Simulation summary

crystal; space group; method; result
Hf2 La1 Na1 O6; P4/mmm, tetragonal; SevenNet-0 (machine-learned potential); bulk modulus 171 GPa
Mo1 Re1 Te4; P6̄m2, hexagonal; rVV10; "density of states at the Fermi level 0.654 states/eV per atom; spin polarisation near the Fermi level 31.51 %; largest spin moment on one atom 0.399 μB"